DFT results

formula; case; method; remark; net Bader charge of Bi [e]; volume assigned to bismuth by Bader partitioning of the charge density [Å3]; Bi magnetic moment [μB]; d_NN of Bi [Å]
Bi substituting for Ti in amorphous Ti₃₅Al₁₅N₅₀; mean over sites; DFT-r2SCAN; a learned potential made the glass; 0.46; 23.6; 0; 2.25